Simulation summary

| compound | space group | system | functional | remark | result |
|---|---|---|---|---|---|
| m-zirconium(IV) oxide | - | point defect Cl_O, on O bonded to 3 Zr at 2.09 Å on average, magnetization 0 μB per cell at charge +1 and 1 μB per cell at charge 0 | HISS | such values missed their lab check | vertical photoionisation energy for electron release from charge state 0 1.53 eV |
| ordered Hf0.5Zr0.5O2 | #7 | La_Zr-v_O, O site, 1 Hf + 2 Zr neighbours at a mean 2.11 Å, net moment 1 μB at charge -2 and 0 μB at charge -3 | HSE06 hybrid DFT | one charge is never the lowest (negative U); such energies were too low in their lab check | vertical photoionisation energy for electron release from charge state -3 1.25 eV |